Simulation summary

Within vdW-DF2, SrPbAlTaO6 in F-43m is found to have a G_Hill of 89.62 GPa, an E_Hill of 226.8 GPa, a maximum phonon frequency at Γ (simulation cell) of 782.3 cm⁻¹, a ν_H of 0.266, an aggregate compressional wave velocity V_P of 6.013 km s⁻¹ and an aggregate shear-wave velocity V_S of 3.397 km s⁻¹.

Within PET-OMAD-S (machine-learned potential), the yttrium hafnium boride YHfB4 in P6/mmm, hexagonal (1 + 1 superlattice) is found to have a G_Hill of 170.1 GPa, an E_Hill of 394.2 GPa, an elastic tensor component C11 of 440.9 GPa, an elastic tensor component C12 of 46.51 GPa, an elastic tensor component C13 of 110.0 GPa and an elastic tensor component C33 of 321.6 GPa.

calcite-type cadmium carbonate (at 4.5 GPa) was studied in r2SCAN meta-GGA, where its G_Hill equals 38.40 GPa, its E_Hill equals 104.7 GPa, its elastic tensor component C11 equals 228.4 GPa, its elastic tensor component C12 equals 126.5 GPa and its elastic tensor component C13 equals 104.3 GPa.

Within PET-OMat-S (machine-learned potential), the vanadium molybdenum nitride V5MoN6 in P-62m, hexagonal is found to have a G_Hill of 242.9 GPa, an E_Hill of 592.7 GPa, an elastic tensor component C11 of 659.9 GPa, an elastic tensor component C12 of 188.5 GPa, an elastic tensor component C13 of 158.2 GPa and an elastic tensor component C33 of 857.7 GPa.

Within PET-MAD-S 1.6 (machine-learned potential), the vanadium tungsten molybdenum silicide VWMoSi6 in Fmm2, orthorhombic is found to have a G_Hill of 171.0 GPa, an E_Hill of 395.4 GPa, a ν_H of 0.156, an aggregate compressional wave velocity V_P of 7.697 km s⁻¹, an aggregate shear-wave velocity V_S of 4.912 km s⁻¹ and a Debye temperature from elastic constants of 683.6 K.

Within PET-OMat-S (machine-learned potential), Mg2NiAu in Fm-3m is found to have a G_Hill of 24.98 GPa, an E_Hill of 68.36 GPa, an elastic tensor component C11 of 93.64 GPa, an elastic tensor component C12 of 82.67 GPa, an elastic tensor component C44 of 59.55 GPa and a ν_H of 0.368.

Within PET-MAD-S 1.6 (machine-learned potential), KCdF2Br in P4/mmm, tetragonal is found to have a G_Hill of 17.56 GPa, an E_Hill of 46.84 GPa, an elastic tensor component C11 of 104.3 GPa, an elastic tensor component C12 of 41.56 GPa, an elastic tensor component C13 of 19.46 GPa and an elastic tensor component C33 of 69.61 GPa.

Within GGA-PBEsol, AlVO4 (aluminum vanadate) in C2/m, monoclinic is found to have a G_Hill of 64.15 GPa, an E_Hill of 169.7 GPa, a ν_H of 0.323, an aggregate compressional wave velocity V_P of 8.281 km s⁻¹ and an aggregate shear-wave velocity V_S of 4.239 km s⁻¹.

Cd2HfZn3 in P4/mmm was studied in PET-OMAD-S (machine-learned potential), where its G_Hill equals 22.58 GPa, its E_Hill equals 62.16 GPa, its elastic tensor component C11 equals 101.5 GPa, its elastic tensor component C12 equals 75.22 GPa, its elastic tensor component C13 equals 76.83 GPa and its elastic tensor component C33 equals 94.74 GPa.

the hafnium titanium gallium carbide HfTiGaC in P-3m1, trigonal was studied in PET-OMAD-S (machine-learned potential), where its G_Hill equals 94.25 GPa, its E_Hill equals 229.0 GPa, its elastic tensor component C11 equals 268.5 GPa, its elastic tensor component C12 equals 76.19 GPa, its elastic tensor component C13 equals 72.33 GPa and its elastic tensor component C33 equals 230.0 GPa.

the beryllium lithium chloride BeLi2Cl4 in I-42m, tetragonal was studied in PET-OMAD-S (machine-learned potential), where its G_Hill equals 5.99 GPa, its E_Hill equals 16.09 GPa, its elastic tensor component C11 equals 21.50 GPa, its elastic tensor component C12 equals 11.81 GPa, its elastic tensor component C13 equals 17.02 GPa and its elastic tensor component C33 equals 25.05 GPa.

CaNb2O6 (calcium metaniobate) in C2/m, monoclinic was studied in PET-OMAD-S (machine-learned potential), where its G_Hill equals 47.86 GPa, its E_Hill equals 123.2 GPa, its ν_H equals 0.287, its aggregate compressional wave velocity V_P equals 6.066 km s⁻¹, its aggregate shear-wave velocity V_S equals 3.317 km s⁻¹ and its Debye temperature from elastic constants equals 460.8 K.

Within PET-OMat-S (machine-learned potential), intermetallic Ta2NbRh in P4/mmm, tetragonal is found to have a G_Hill of 67.61 GPa, an E_Hill of 182.8 GPa, an elastic tensor component C11 of 296.5 GPa, an elastic tensor component C12 of 167.4 GPa, an elastic tensor component C13 of 160.4 GPa and an elastic tensor component C33 of 283.6 GPa.

Within EAM (force field), intermetallic MoPd6Al in P4/mmm, tetragonal is found to have a G_Hill of 36.40 GPa, an E_Hill of 101.1 GPa, an elastic tensor component C11 of 175.8 GPa, an elastic tensor component C12 of 131.4 GPa, an elastic tensor component C13 of 142.2 GPa and an elastic tensor component C33 of 180.1 GPa.

intermetallic Zr4CoPd in P4/mmm, tetragonal was studied in MACE-MPA-0 (machine-learned potential), where its G_Hill equals 43.08 GPa, its E_Hill equals 116.5 GPa, its elastic tensor component C11 equals 205.9 GPa, its elastic tensor component C12 equals 90.56 GPa, its elastic tensor component C13 equals 111.4 GPa and its elastic tensor component C33 equals 148.6 GPa.

Y4O4I3Br in Cm, monoclinic was studied in rVV10, where its G_Hill equals 14.73 GPa, its E_Hill equals 38.59 GPa and its ν_H equals 0.309.

SnGe5N8 in Pm was studied in PET-OMAD-S+D3(BJ) (machine-learned potential), where its G_Hill equals 62.14 GPa, its E_Hill equals 161.4 GPa, its maximum phonon frequency at Γ (simulation cell) equals 904.2 cm⁻¹, its ν_H equals 0.298, its empirically estimated Vickers hardness equals 9.383 GPa and its aggregate compressional wave velocity V_P equals 6.257 km s⁻¹.

InPO4 (indium phosphate) in I-4, tetragonal was studied in SevenNet-0 (machine-learned potential), where its G_Hill equals 11.44 GPa, its E_Hill equals 28.40 GPa, its elastic tensor component C11 equals 41.04 GPa, its elastic tensor component C12 equals -2.70 GPa, its elastic tensor component C13 equals 14.84 GPa and its elastic tensor component C33 equals 29.27 GPa.

the sodium potassium fluoride NaK2F3 in I4/mmm, tetragonal was studied in DFT-LDA, where its G_Hill equals 25.29 GPa, its E_Hill equals 64.78 GPa, its elastic tensor component C11 equals 81.17 GPa, its elastic tensor component C12 equals 47.52 GPa and its elastic tensor component C13 equals 18.31 GPa.

Within PET-MAD-S 1.6 (machine-learned potential), the cesium potassium iodide Cs2KI3 in P-3m1, trigonal is found to have a G_Hill of 5.50 GPa, an E_Hill of 13.84 GPa, an elastic tensor component C11 of 15.72 GPa, an elastic tensor component C12 of 4.32 GPa, an elastic tensor component C13 of 7.67 GPa and an elastic tensor component C33 of 15.22 GPa.

the copper chromium sulfide Cu2CrS4 in P-42m, tetragonal was studied in rVV10, where its G_Hill equals 15.88 GPa, its E_Hill equals 40.86 GPa, its elastic tensor component C11 equals 106.5 GPa, its elastic tensor component C12 equals 17.44 GPa and its elastic tensor component C13 equals 10.23 GPa.

K2SbO3F in I4mm, tetragonal was studied in SevenNet-0 (machine-learned potential), where its G_Hill equals 37.39 GPa, its E_Hill equals 94.24 GPa, its elastic tensor component C11 equals 164.1 GPa, its elastic tensor component C12 equals 35.33 GPa, its elastic tensor component C13 equals 33.81 GPa and its elastic tensor component C33 equals 84.28 GPa.

Within GGA-PBEsol, intermetallic Pt4Ag6LiAu in I4/mmm, tetragonal is found to have a G_Hill of 45.56 GPa, an E_Hill of 124.4 GPa, an elastic tensor component C11 of 191.3 GPa, an elastic tensor component C12 of 147.1 GPa, an elastic tensor component C13 of 131.0 GPa and an elastic tensor component C33 of 185.0 GPa.

the lithium vanadium osmium germanide LiVOsGe in F-43m, cubic was studied in GGA-PBEsol, where its G_Hill equals 85.77 GPa, its E_Hill equals 224.8 GPa, its elastic tensor component C11 equals 262.9 GPa, its elastic tensor component C12 equals 165.6 GPa, its elastic tensor component C44 equals 125.3 GPa and its ν_H equals 0.311.